First-principles data

1. In₆ZnY (space group P4/mmm, No. 123), Pb-on-In substitution (site 1 of 2), 1-in-24 replacement: OFR2 (remark: doubtful: it includes the strain energy of another functional's geometry) substitution energy 0.14 eV